Calculated properties

When ScGaAl8N10 in Cm is calculated with LAK (remark: doubtful: it includes the strain energy of another functional's geometry), the E_f is -1.48 eV per atom.